Computed values

## antifluorite Mg2Ge (Fm-3m, no. 225), rhenium at the magnesium position (ReMg), 1 of 16 replaced
GAM results
remark: doubtful: the moment doesn't fit the electron count, so bands are partly filled on this k-mesh
calculated HOMO-LUMO gap: 0.000 eV

## monoclinic BaCaC2O6 (P21/m, no. 11), boron at the carbon position (BC) (site 2 of 2), 1 of 8 replaced
DD-r2SCANH results
calculated HOMO-LUMO gap: 4.688 eV
total spin magnetic moment of the cell: 1 μB
highest spin moment of any atom: 0.620 μB